hexagonal HfAgSi (No. 187) / r2SCAN meta-GGA / atomic volume 17 Å^3/atom